crystal	symmetry	case	functional	zinc–nitrogen distance for the 2 closest nitrogen neighbors [angstrom]	interatomic distance r(Zn–N) to the 3rd closest N atom [angstrom]	d(Zn–N) for the 4th nearest N atom [angstrom]
β-Si3N4	P63/m	Zn on Si's site, neutral, 2 unpaired electrons	r²SCAN	1.90	1.93	1.95